indium gallium oxide (amorphous, 1 In per 2 Ga), O atom (bonded to 1 In and 2 Ga; 3.43 Å from the defect) at interstitial H (charge +1; as a hydroxyl; nearest metals Ga at 2.4 Å, Ga at 2.5 Å, In at 3.0 Å, Ga at 3.2 Å and Ga at 3.3 Å) by HSE06 on r²SCAN geometries (remark: such values missed their lab check; a learned potential made the glass; includes a lasting rearrangement of the glass) → quadrupole coupling C_Q of ¹⁷O 4.07 MHz
amorphous In-Zn oxide (In:Zn = 1:2), O atom (bonded to 2 In and 2 Zn; 2.85 Å from the defect) at an O vacancy holding one H (charge +1; as H on metal; the missing O was bonded to 5 Zn; nearest metals Zn at 1.9 Å, Zn at 2.0 Å, Zn at 2.1 Å, Zn at 2.4 Å and Zn at 2.5 Å) by HSE06 on r²SCAN geometries (remark: such values missed their lab check; a learned potential made the glass) → quadrupole coupling C_Q of ¹⁷O -1.75 MHz